Calculated properties

ZrTi2N in Cmmm / r2SCAN meta-GGA / average interband ε2 from 800 to 2500 nm: 32.2 / ⟨σ_abs⟩/V over the 700–1350 nm band for a small sphere in H₂O: 4.02 μm² per μm³ / ⟨σ_abs⟩/V over the 400–700 nm band for a small sphere in H₂O: 17.0 μm² per μm³
PrPd2O4 in I41/a / r2SCAN meta-GGA / average interband ε2 from 800 to 2500 nm: 4.14 / ⟨σ_abs⟩/V over the 700–1350 nm band for a small sphere in H₂O: 13.9 μm² per μm³ / ⟨σ_abs⟩/V over the 400–700 nm band for a small sphere in H₂O: 4.9 μm² per μm³